First-principles data

1. Ru4Cu3Ag2 intermetallic (Imm2): LDA DOS near EF (about ±0.2 eV) 0.969 states/eV per atom
2. CTi2 (P-3m1), at the lattice parameters of CV2: HSE06 DOS near EF (about ±0.2 eV) 0.365 states/eV per atom, average band velocity magnitude at EF 4.166 10⁵ m/s, G_VRH 125.1 GPa, E_Hill 330.8 GPa, elastic stiffness constant C11 626.0 GPa, elastic stiffness constant C12 149.9 GPa
3. CdRhTe (F-43m): PBEsol+SOC DOS near EF (about ±0.2 eV) 0.545 states/eV per atom
4. Mn2Al2Si (manganese aluminum silicide) (P-3m1): PBEsol DOS near EF (about ±0.2 eV) 0.628 states/eV per atom, spin polarization around the Fermi energy 11.25 %, G_VRH 65.56 GPa, E_Hill 170.0 GPa, elastic stiffness constant C11 242.4 GPa, elastic stiffness constant C12 149.0 GPa
5. Ru4Co intermetallic (Immm): MS-B86bl DOS near EF (about ±0.2 eV) 1.051 states/eV per atom
6. PtCu2Al4 (C2/m), on the lattice of CoCu2Al4: r2SCAN+rVV10 DOS near EF (about ±0.2 eV) 0.357 states/eV per atom
7. Ti2NbPt3 intermetallic (Amm2): BEEF-vdW DOS near EF (about ±0.2 eV) 0.845 states/eV per atom
8. Ga2Al2NAs3 (Cm): r2SCAN+SOC DOS near EF (about ±0.2 eV) 0.012 states/eV per atom
9. AgCu7 intermetallic (P-6m2), at p = 9 GPa: vdW-DF DOS near EF (about ±0.2 eV) 0.288 states/eV per atom
10. WFe3Ni4 intermetallic (I4/mmm), at p = 4 GPa: PBEsol DOS near EF (about ±0.2 eV) 0.978 states/eV per atom, spin polarization around the Fermi energy -24.81 %, largest on-site spin moment 2.473 μ_B
11. SnZn3 intermetallic (Pm-3m): PBEsol+SOC DOS near EF (about ±0.2 eV) 0.372 states/eV per atom
12. Fe2Co5Ni intermetallic (I4/mmm): BEEF-vdW DOS near EF (about ±0.2 eV) 0.961 states/eV per atom, spin polarization around the Fermi energy -69.04 %, largest on-site spin moment 2.676 μ_B, E_MCA (positive: easy axis, negative: easy plane) -0.017 meV per atom, Ku -0.238 MJ/m³, local orbital moment on the most magnetic species 0.054 μ_B
13. Mo2Ni intermetallic (I4/mcm), at the lattice parameters of Nb2Ni: LDA DOS near EF (about ±0.2 eV) 1.158 states/eV per atom
14. VZnCd2Ga3 intermetallic (C2/m): PBEsol DOS near EF (about ±0.2 eV) 0.321 states/eV per atom
15. ScPt2Ga7 intermetallic (I4/mmm), (110) in-plane biaxial strain of +1.2%: r2SCAN DOS near EF (about ±0.2 eV) 0.253 states/eV per atom, average in-plane stress (tensile positive) 1.802 GPa
16. CaLaCo2Si4 (calcium lanthanum cobalt silicide) (Amm2): PBEsol DOS near EF (about ±0.2 eV) 0.621 states/eV per atom
17. Ti2S3 (titanium sulfide) (R-3), -1.5% strain applied along the [11-20] axis: GFN1-xTB (tight binding) (remark: doubtful: it relaxed to a cell whose proportions differ from the given one's by over 8%) DOS near EF (about ±0.2 eV) 3.848 states/eV per atom, E_strained − E_unstrained 1.130 meV per atom, longitudinal stress in uniaxial tension (+) or compression (−) -1.379 GPa
18. PuGaSn (P6/mmm): PBEsol+SOC DOS near EF (about ±0.2 eV) 1.979 states/eV per atom, largest on-site spin moment 4.897 μ_B, maximum absolute local orbital moment 2.308 μ_B
19. MnPd3 intermetallic (P63/mmc): HSE06 DOS near EF (about ±0.2 eV) 0.518 states/eV per atom, elastic stiffness constant C11 156.0 GPa, elastic stiffness constant C12 177.8 GPa, elastic stiffness constant C13 103.0 GPa, elastic stiffness constant C33 233.1 GPa, elastic stiffness constant C44 35.18 GPa
20. TaIrNi2 intermetallic (P4/mmm): OFR2 DOS near EF (about ±0.2 eV) 0.362 states/eV per atom, average band velocity magnitude at EF 2.570 10⁵ m/s
21. Cr5Mo4Fe intermetallic (P4/mmm): PBEsol DOS near EF (about ±0.2 eV) 0.892 states/eV per atom, spin polarization around the Fermi energy 20.55 %, largest on-site spin moment 1.913 μ_B
22. Ti4O5 (I4/m), +1% biaxial strain in the (001) plane: PBEsol DOS near EF (about ±0.2 eV) 0.459 states/eV per atom, E_strained − E_unstrained 2.941 meV per atom, average in-plane stress (tensile positive) 4.655 GPa
23. GeSnC (P-3m1): LDA DOS near EF (about ±0.2 eV) 0.142 states/eV per atom
24. ordered ScTe0.75Se0.25 (Cmmm): HSE06 DOS near EF (about ±0.2 eV) 0.417 states/eV per atom